DFT results

cubic ordered Ta0.75Nb0.25CoGe in P-43m
functional: OFR2
mean atomic volume: 15.0 Å^3/atom